Simulation summary

crystal	symmetry	system	theory	remark	result
amorphous InGaZnO4 (cooled at 270 K/ps)	-	Zn atom (bonded to 4 O; 2.98 Å from the defect) at an O vacancy with one H 2.7 Å away (charge -1; as H on metal; the missing O was bonded to 1 In, 1 Ga and 1 Zn; the metals nearest to the vacant site are In at 1.3 Å, Ga at 1.6 Å, Zn at 2.7 Å, In at 3.1 Å and Ga at 3.4 Å)	HSE06 on r2SCAN geometries	such values missed their lab check; a learned potential made the glass; metals trap two of the electrons, and in HSE06 such forms are almost never as stable as charge +1	C_Q (e²qQ/h) of ⁶⁷Zn -24.0 MHz
Cl-covered Ru(10-10) (6.5 Cl atoms per nm² on the terrace)	-	etch step *RuOCl + *Cl → RuOCl2(g) (the Ru is an adatom, and takes Cl from the terrace), surface unit cell of 0.92 nm²	transition-state theory on r2SCAN+rVV10	not checked against measurements; r2SCAN+rVV10's magnetism here may be an artefact; the products lie above the transition state; the saddle may be that of another motion	log10 of the first-order rate constant k (s⁻¹) for crossing the barrier at 25 °C 6.1; log10 of the first-order rate constant k (s⁻¹) for crossing the barrier at 250 °C 9.2; log10 of the first-order rate constant k (s⁻¹) for crossing the barrier at 600 °C 10.8
hydroxylated m-HfO2(-111), OH_t = 2.3 nm⁻² and OH_br = 2.3 nm⁻² (t = terminal, br = bridging)	-	reaction O-H* + O-Ga(OH)2* → (O)2Ga(OH)* + H2O (condensation; following O-H* + GaMe3 → O-GaMe2* + CH4 and then O-GaMe2* + H2O → O-GaMe(OH)* + CH4 and then O-GaMe(OH)* + H2O → O-Ga(OH)2* + CH4; the grafted Ga is bonded to one O and one OH of the surface), surface cell area 1.31 nm²	RPBE//r2SCAN+rVV10	not checked against measurements	activation energy 1.34 eV; activation energy of the reverse reaction starting from the adsorbed products 0.23 eV; overall barrier height, largest energy difference between any state and a later, higher one, counting desorption 1.79 eV
clean Al(111) surface	-	C atom (bonded to 3 H and N; one of 6 alike) of intact adsorbed ZrCp(NMe2)3, areal coverage of 0.91 per square nanometer	RPBE ΔSCF on r2SCAN+rVV10 geometries	its lab check passed, but had no case like this; partly dissociated, with a bond stretched by over 18%; the hole is probably overscreened in this small cell	C 1s core-level binding energy relative to EF (calibrated against one experimental peak) 285.71 eV
amorphous phase of In-Ga-Zn-O with 1:1:2 cation stoichiometry	-	H atom (neighbours Ga at 1.69 Å (which has 4 O), Zn at 1.72 Å (2 O); nearest O at 2.44 and 2.51 Å) at an O vacancy with one H 2.4 Å away (charge -1; as H on metal; the missing O was bonded to 1 In, 1 Ga and 2 Zn; the metals nearest to the vacant site are Zn at 1.5 Å, Zn at 1.6 Å, In at 2.0 Å, Ga at 3.0 Å and Ga at 3.6 Å)	r2SCAN	such values missed their lab check, which had only other elements; a learned potential made the glass; it may ionize in a larger cell; metals trap two of the electrons, and in HSE06 such forms are almost never as stable as charge +1; includes a lasting rearrangement of the glass	nuclear quadrupole coupling constant C_Q of ²H 0.070 MHz; quadrupole asymmetry parameter η 0.21
supported Mg_4 cluster on the θ-TaN(0001) surface with a complete NH layer in the next N positions	-	lowest-lying isomer found, unreacted with the support	r2SCAN+rVV10	this method missed its lab check; rests on an intact structure that is metastable against reacting with the surface; the program warned about an electronic state; the slab's magnetism may be an artefact; an idealized termination	−E_form per atom of the adsorbed cluster, relative to isolated adatoms (positive = stable) -0.31 eV; binding energy of one atom to the rest of the adsorbed cluster, relative to an isolated adatom (positive if bound) -0.78 eV; E_f/atom, referenced to the bulk metal 0.13 eV; E_bind per atom, free-atom reference (positive = stable) 1.69 eV; ΔE of fission into supported clusters of size 2 and 2 -1.06 eV
SiC	F-43m, no. 216	titanium on the silicon sublattice at the C-core 90° Shockley partial dislocation, Burgers vector 1/6⟨112⟩, line along ⟨110⟩, glide plane (111), core structure: glide set, with the double-period reconstruction, one defect per 12.3 Å of line	HSE06 on r2SCAN geometries	the same calculation in r2SCAN missed its lab check in Si	segregation energy to the dislocation with EF at VBM + 0.55 eV, sign chosen so that positive means attraction 0.84 eV; segregation energy to the dislocation with EF at VBM + 2.23 eV, sign chosen so that positive means attraction 0.84 eV
TiAlN2	I4_1/amd, no. 141	bound Cl–vacancy pair, with the vacancy on the N site,, Cl, neighbours: 3×Al, 3×Ti, 2×N	RPBE on rescaled r2SCAN geometries	not checked against measurements; the small cell strains the interstitial, raising its energy	vacancy trapping energy of interstitial chlorine neglecting zero-point energy (positive when trapping is favorable) 5.67 eV; zero-point-corrected vacancy binding energy E_bind of interstitial Cl (ZPE from r2SCAN, positive when binding is favorable) 5.67 eV
gaseous VPhCl3	-	name: trichloro(phenyl)vanadium	ωB97X-D3(BJ)	-	distance between the central V atom and a coordinating C atom 1.958 Å; distance between the central V atom and a coordinating Cl atom 2.136 Å; smallest angle between V–C and V–Cl bonds at the same V atom 103 deg; largest C–V–Cl bond angle 109 deg; minimum bond angle θ(Cl–V–Cl) 110 deg; largest angle subtended at V by two Cl atoms 118 deg
unmodified ZrN (100) surface	-	ordered monolayer of the amine C12H27N (R-NH2 → RNH2*, R = dodecyl), coverage 3.82 molecules nm⁻², 2 per surface cell	rev-vdW-DF2	this kind of calculation missed its lab check	height of the monolayer's topmost atom above that of the uncoated surface, excluding hydrogen atoms 12.4 Å
the aqueous cleavage of the Si-O bond of Si(OH)F2-OSiH3 (a cluster model of SiO2) by water	-	no further explicit waters, etchant at 1 mol/L, an alternative to the lowest path found, associative path	PBE0-D3(BJ)/SMD//B3LYP-D4	this method missed its lab check; the vibrations don't confirm a saddle	free energy of activation ΔG_act (25 °C, max. rise from reactants or any prior minimum) 118.9 kJ/mol
amorphous phase of In-Ga-Zn-O with 2:1:3 cation stoichiometry	-	O atom (bonded to 2 In and 2 Zn; 3.43 Å from the defect) at interstitial H (charge -1; as a hydroxyl; nearest metals Zn at 2.5 Å, Zn at 2.6 Å, Zn at 2.6 Å, Ga at 2.7 Å and In at 2.7 Å)	HSE06 on r2SCAN geometries	such values missed their lab check; a learned potential made the glass; it may ionize in a larger cell; metals trap two of the electrons, and in HSE06 such forms are almost never as stable as charge +1; the sign means little, as η is near 1	¹⁷O C_Q -2.42 MHz
wz-ZnO with a cation-site Co concentration of 16.7%	-	stress-free, single Zn40Co8O48 special quasirandom structure, collective polarization reversal through the hexagonal-BN-like intermediate	r2SCAN	not checked against measurements; a structure has almost no gap, so the k-mesh may be too coarse; an electronic state is unsure	switching barrier Eb 122.6 meV per formula unit; energy of the switched state referenced to the as-built state, dopants staying on the same sites -0.1 meV per formula unit
Ti2AlC	P6_3/mmc, no. 194	helium diffusing interstitially, along [001], the slowest diffusion direction	PBEsol + harmonic transition-state theory on rescaled r2SCAN geometries and vibrations	not checked against measurements	base-10 logarithm of the diffusivity D (m²/s) at 100 °C -57.3; base-10 logarithm of the diffusivity D (m²/s) at 400 °C -34.4; base-10 logarithm of the diffusivity D (m²/s) at 800 °C -23.8; apparent activation energy of the diffusion coefficient at 400 °C 3.81 eV; log₁₀ of the diffusivity prefactor in m²/s at 400 °C -5.9
a 6-atom Au cluster on β-Si3N4(10-10) with 4.5 NH2 and 4.5 NH per nm²	-	unreacted with the surface	HSE06+D3(BJ)//r2SCAN+rVV10	the same calculation in r2SCAN+rVV10 missed its lab check	heaped or upright form energy, taken relative to the flat-lying form 0.16 eV
fluorinated hexagonal La2O3(0001), with 15.0 F per nm²	-	band of the antisymmetric La-O stretch of O bonded to three La (one mode per cell), 1.2 nm² supercell	r2SCAN+rVV10	not checked against measurements; one of several forms of this termination	IR intensity per cell with the field normal to the surface 48 km/mol
HfSiO4	I4_1/amd, no. 141	cobalt substituting for hafnium, M_tot = 4 μ_B at q = -1, M_tot = 3 μ_B at q = -2	HSE06	such values missed their lab check	0 K emission peak width (FWHM) for capture of a CBM electron by the -1 charge state 0.54 eV; free-to-bound emission linewidth at 0 K (hole capture in charge state -2) 0.52 eV
As dangling-bond site (back-bonded to one As, one Ga and one In) with the As replaced by S, near the Al2O3/As-terminated In0.5Ga0.5As(001) interface	-	1.3 Å inside In0.5Ga0.5As from interface 2, where its bottom As-terminated (001) surface meets Al2O3	HISS	one site in one model; not checked against measurements	passivation reaction energy (negative if exothermic) exchanging atoms with orthorhombic S8 and grey As (Fermi level at mid-gap of In0.5Ga0.5As) -0.69 eV
cleavage of Al(CH3)2ClI* into Al(CH3)2I* and Cl* on Al/Cu-terminated η2-CuAl(001) (setting with b shortest and a longest)	-	-	rev-vdW-DF2	this method puts whole depositions too far uphill	reaction energy at infinite separation of the adsorbed species -0.24 eV
rutile SnO2	-	osmium substituting for tin, total magnetization (μB): 0 for q = +2, 1 for q = +1, metastable minimum for q = +1	HISS	a lower electronic state was found; such values missed their lab check	0 K emission peak width (FWHM) for capture of a CBM electron by the +2 charge state 0.53 eV
Si3H8 adsorbed on Si-terminated Mo3Si(110) precovered with 3.7 PF3 per nm²	-	1.35 nm² cell	optB88-vdW//rev-vdW-DF2	the same calculation in rev-vdW-DF2 missed its lab check on clean surfaces; the layer rearranges into a higher form than its reference, and a lower one may exist; it may split as it lands	change in adsorption energy relative to the clean surface (positive = weaker binding) 0.64 eV
bare RuAl(110)	-	surface Ru atom (bonded to 6 Al and 4 Ru, and to 2 C of the adsorbate; 0.1 Å above the adsorbate-free surface's top heavy atom; one of 2 alike) beside intact adsorbed Pt(MeCp)Me3, coverage 1.00 per nm²	r2SCAN ΔSCF on r2SCAN+rVV10 geometries	its lab check passed, but had no case like this; partly dissociated, with a bond stretched by over 18%; at best metastable, as a reacted form is lower	Ru 3d5/2 core-level shift with respect to the substrate line 0.20 eV; initial-state Ru 3d5/2 chemical shift referenced to the substrate signal 0.14 eV; Ru 3d5/2 final-state shift vs. the substrate line 0.06 eV
monoanion [FeCl3(OH)(H2O)]⁻ in water solution	-	trigonal bipyramidal, sextet	B3LYP-D4/C-PCM with no outer waters	-	highest harmonic vibrational frequency 3819 cm⁻¹
amorphous ternary oxide containing gallium and zinc in a mole ratio of 1 to 1	-	O atom (bonded to 1 Ga and 2 Zn; 3.16 Å from the defect) at an O vacancy holding one H (charge +1; as H on metal; the missing O was bonded to 1 Ga and 3 Zn; nearest metals Zn at 2.0 Å, Zn at 2.0 Å, Ga at 2.1 Å, Zn at 2.1 Å and Ga at 3.2 Å)	HSE06 on r2SCAN geometries	such values missed their lab check; a learned potential made the glass; the sign means little, as η is near 1	¹⁷O C_Q 4.86 MHz